First-principles data

At the r2SCAN+rVV10 level, a vacuum-separated HfO₂ (101) slab containing 5 cation planes and constructed from the tetragonal structure (space group P42/nmc) (bare surfaces, 1 × 2 lateral supercell, indices for lattice parameters 3.6, 3.6 and 5.2 Å) (remark: not checked against measurements; it may have no barrier to the lower form; only metastable) shows an out-of-plane distance between metal-ion layers 1 and 2, numbered from each free surface and averaged over the two of 2.890 Å and an out-of-plane distance between metal-ion layers 2 and 3, numbered from each free surface and averaged over the two of 2.929 Å. At the r2SCAN+rVV10 level, an isolated slab with 5 metal-atom layers built from bulk P21/c ZrO₂ in the (1̄11) orientation (HF uptake: 1 per 44 Å² per face) (remark: not checked against measurements) shows an out-of-plane distance between metal-ion layers 1 and 2, numbered from each free surface and averaged over the two of 3.135 Å and an out-of-plane distance between metal-ion layers 2 and 3, numbered from each free surface and averaged over the two of 3.156 Å. According to r2SCAN+rVV10, a vacuum-separated Hf₀.₅Zr₀.₅O₂ (112) slab containing 8 cation planes and constructed from the tetragonal structure (space group P42/nmc) (indices for lattice parameters 3.6, 3.6 and 5.2 Å, cation planes alternately Hf and Zr, ε_biaxial = +3%, pristine surfaces) (remark: not checked against measurements; it may have no barrier to the lower form; only metastable) has an out-of-plane distance between metal-ion layers 1 and 2, numbered from each free surface and averaged over the two of 1.599 Å, an out-of-plane distance between metal-ion layers 2 and 3, numbered from each free surface and averaged over the two of 1.798 Å, an out-of-plane distance between metal-ion layers 3 and 4, numbered from each free surface and averaged over the two of 1.708 Å and an out-of-plane distance between metal-ion layers 4 and 5, numbered from each free surface and averaged over the two of 1.808 Å. At the r2SCAN+rVV10 level, a free-standing brookite TiO₂(111) slab with 3 cation layers (orientation given in the axes of a 9.2 × 5.4 × 5.1 Å cell, both faces clean) (remark: not checked against measurements) shows an out-of-plane distance between metal-ion layers 1 and 2, numbered from each free surface and averaged over the two of 3.449 Å.